First-principles data

With r²SCAN+rVV10, we obtain for NiC2N2SeS (space group Cm) (remark: without LO-TO splitting) a highest zone-center phonon frequency of 2195 cm-1.

Calculations on Rb5NaO2Te (space group P4/mmm) with PBEsol yield a calculated smallest direct gap of 0.623 eV.

With HSE06+D3(BJ), we obtain for Pt5S3Se5Te2 (space group No. 156) ((0001)-plane biaxial strain: -3%) (remark: doubtful: it relaxed to a cell whose proportions differ from the given one's by over 8%) a density of states within about 0.4 eV of the Fermi level of 0.156 states/eV per atom, an energy relative to the unstrained cell of 20.23 meV/atom and a mean in-plane stress, positive in tension of -5.804 GPa.

Calculations on Ba3BrCl5 (space group No. 38) with r2SCAN yield a lattice constant a of 4.696 Å, a lattice constant b of 14.00 Å, a lattice constant c of 8.368 Å, a density of 4.040 g/cm³ and a mean distance to the nearest neighbour of 3.150 Å.

With LDA, we obtain for KIrS2 (space group P-3m1) (remark: without LO-TO splitting) a highest zone-center phonon frequency of 357 cm-1.

With r2SCAN, we obtain for FeN4 (space group No. 2) ((001)-plane biaxial strain: -2%) a net magnetic moment of 0.00 μB/atom.

With LDA, we obtain for YLaAl2O6 (space group No. 148) (remark: doubtful: it includes the strain energy of another functional's geometry) a formation energy of -3.54 eV/atom.

With r2SCAN, we obtain for MnPt5 (space group No. 65) ((010)-plane biaxial strain: -2%) a longest distance from Mn to its first shell of neighbours of 2.798 Å and a strain normal to the (010) plane of 2.461 %.

With PBEsol, we obtain for Ta8Al (space group No. 139) ((001)-plane biaxial strain: -0.5%) a volume of 17.4 Å³/atom.

Calculations on Cd3HgSe3Te (space group Cm) with HSE06 yield a formation energy of -0.61 eV/atom.

Calculations on In4Ga3AlP8 (space group No. 115) with r2SCAN yield a volume of 22.9 Å³/atom.

With HSE06, we obtain for SC16 GaAs (+2% uniaxial deformation along [001]) an energy relative to the unstrained cell of 3.036 meV/atom and a uniaxial stress, positive in tension of 2.319 GPa.

Calculations on MgPdCuGa (space group F-43m) with HSE12s yield a density of states within about 0.2 eV of the Fermi level of 0.247 states/eV per atom, a mean Fermi velocity of 13.25 10⁵ m/s, a shear modulus (Hill average) of 38.71 GPa, a Young's modulus (Hill average) of 103.6 GPa, an elastic constant C11 of 129.9 GPa and an elastic constant C12 of 95.79 GPa.

Calculations on rock salt SrO (space group No. 225) with AM05 yield a calculated smallest direct gap of 3.348 eV. Measurements on it find a smallest direct gap of 5.79 eV (NaCl type, single crystal, 2 K, direct gap at X point).

Calculations on LiBa4AgC2O10 (space group No. 121) with MACE-MPA-0 (machine-learned potential) yield an elastic constant C44 of 13.58 GPa, a Poisson's ratio (Hill average) of 0.320, a longitudinal speed of sound in a polycrystal of 4.216 km/s, a transverse speed of sound in a polycrystal of 2.168 km/s and an elastic Debye temperature of 292.1 K.

Calculations on Sc6SiGe2Se3 (space group C2/m) with PBEsol yield a volume of 20.0 Å³/atom.

Calculations on Bi3AsSe3Te3 (space group No. 160) with r²SCAN+D3(BJ) (remark: without LO-TO splitting) yield a highest zone-center phonon frequency of 193 cm-1.

With GLLB-SC, we obtain for CaHgF4 (space group P4/nmm) (2 + 2 superlattice) a mean electron effective mass of 0.73 m_e.

With PBEsol+D3(BJ), we obtain for NaAgF2 (space group No. 194) a volume of 12.7 Å³/atom.

Calculations on AgAu (space group No. 129) with WC (remark: doubtful) yield a mean Fermi velocity of 11.70 10⁵ m/s.

Calculations on RhNiZn2 (space group No. 123) with vdW-DF3-opt2 yield a volume of 12.6 Å³/atom.

Calculations on BeTe (space group P-3m1) with DD-RSH-CAM yield a calculated smallest direct gap of 3.570 eV. Experimentally, BeTe (F-43m) has a smallest direct gap of 4.1 eV (298 K).

Calculations on Ag4SnSb (space group No. 99) with TPSS yield a density of states within about 0.4 eV of the Fermi level of 0.315 states/eV per atom.

With HSE06, we obtain for SrRu2Ga3 (space group No. 191) a lowest optical phonon at the zone centre (negative if imaginary) of 60.18 cm⁻¹.